Computed values

r2SCAN meta-GGA gives LaSiBO5 (space group P31) (at 600 K) a force from third-order IFCs as % of that from second-order IFCs at classical thermal displacements of 18, a four-phonon percentage of the total scattering rate of heat-carrying phonons of 11 and a percentage of lattice thermal conductivity from wave-like tunnelling of 29.

r2SCAN meta-GGA gives monoclinic CaCuGeO4·H2O (space group No. 14) (at 300 kelvin) a force from third-order IFCs as % of that from second-order IFCs at classical thermal displacements of 17, a four-phonon percentage of the total scattering rate of heat-carrying phonons of 7 and a percentage of lattice thermal conductivity from wave-like tunnelling of 9.

r2SCAN meta-GGA gives Cd2B2O5 (space group P-1) (at 300 K) a force from third-order IFCs as % of that from second-order IFCs at classical thermal displacements of 14, a four-phonon percentage of the total scattering rate of heat-carrying phonons of 20 and a percentage of lattice thermal conductivity from wave-like tunnelling of 16.

r2SCAN+rVV10 gives triclinic Y6PdBr10 (space group No. 2) (at 600 kelvin) a force from third-order IFCs as % of that from second-order IFCs at classical thermal displacements of 29, a four-phonon percentage of the total scattering rate of heat-carrying phonons of 22 and a percentage of lattice thermal conductivity from wave-like tunnelling of 34.

r2SCAN meta-GGA gives monoclinic CuMg2V2O8 (space group No. 14) (at 300 kelvin) a force from third-order IFCs as % of that from second-order IFCs at classical thermal displacements of 15, a four-phonon percentage of the total scattering rate of heat-carrying phonons of 7 and a percentage of lattice thermal conductivity from wave-like tunnelling of 8.

r2SCAN meta-GGA predicts that monoclinic Ca4O3F2 (space group No. 12) (at 300 kelvin) has a force from third-order IFCs as % of that from second-order IFCs at classical thermal displacements of 17, a four-phonon percentage of the total scattering rate of heat-carrying phonons of 6 and a percentage of lattice thermal conductivity from wave-like tunnelling of 4.

r2SCAN meta-GGA gives Hf3NiPd3As4 (space group Pm) (at 300 K) a force from third-order IFCs as % of that from second-order IFCs at classical thermal displacements of 18, a four-phonon percentage of the total scattering rate of heat-carrying phonons of 5 and a percentage of lattice thermal conductivity from wave-like tunnelling of 5.

r2SCAN meta-GGA gives Ba2CuO2F2 (space group I4/mmm) (at 300 K) a force from third-order IFCs as % of that from second-order IFCs at classical thermal displacements of 19, a four-phonon percentage of the total scattering rate of heat-carrying phonons of 11 and a percentage of lattice thermal conductivity from wave-like tunnelling of 7.

r2SCAN+U predicts that monoclinic CaTiF5 (space group No. 15) (at 300 kelvin) has a force from third-order IFCs as % of that from second-order IFCs at classical thermal displacements of 20, a four-phonon percentage of the total scattering rate of heat-carrying phonons of 32 and a percentage of lattice thermal conductivity from wave-like tunnelling of 32.

r2SCAN+rVV10 gives rhombohedral antimony (at 300 kelvin) a force from third-order IFCs as % of that from second-order IFCs at classical thermal displacements of 22, a four-phonon percentage of the total scattering rate of heat-carrying phonons of 17 and a percentage of lattice thermal conductivity from wave-like tunnelling of 1.

r2SCAN meta-GGA predicts that cubic Cs2NaAgF6 (space group No. 225) (at 300 kelvin) has a force from third-order IFCs as % of that from second-order IFCs at classical thermal displacements of 29, a four-phonon percentage of the total scattering rate of heat-carrying phonons of 12 and a percentage of lattice thermal conductivity from wave-like tunnelling of 11.

r2SCAN+U predicts that TbCrO3 (space group Pnma) (at 600 K) has a force from third-order IFCs as % of that from second-order IFCs at classical thermal displacements of 19, a four-phonon percentage of the total scattering rate of heat-carrying phonons of 12 and a percentage of lattice thermal conductivity from wave-like tunnelling of 11.

r2SCAN meta-GGA predicts that triclinic KSmHP3O10 (space group No. 2) (at 600 kelvin) has a force from third-order IFCs as % of that from second-order IFCs at classical thermal displacements of 19, a four-phonon percentage of the total scattering rate of heat-carrying phonons of 27 and a percentage of lattice thermal conductivity from wave-like tunnelling of 53.

r2SCAN+rVV10 predicts that SrAg2SnSe2S2 (space group C2) (at 300 K) has a force from third-order IFCs as % of that from second-order IFCs at classical thermal displacements of 22, a four-phonon percentage of the total scattering rate of heat-carrying phonons of 20 and a percentage of lattice thermal conductivity from wave-like tunnelling of 35.

r2SCAN meta-GGA predicts that orthorhombic strontium stannate (space group No. 62) (at 300 kelvin) has a force from third-order IFCs as % of that from second-order IFCs at classical thermal displacements of 15, a four-phonon percentage of the total scattering rate of heat-carrying phonons of 11 and a percentage of lattice thermal conductivity from wave-like tunnelling of 10.

r2SCAN+U gives triclinic MgMn2(PO4)2 (space group No. 2) (at 300 kelvin) a force from third-order IFCs as % of that from second-order IFCs at classical thermal displacements of 13, a four-phonon percentage of the total scattering rate of heat-carrying phonons of 8 and a percentage of lattice thermal conductivity from wave-like tunnelling of 8.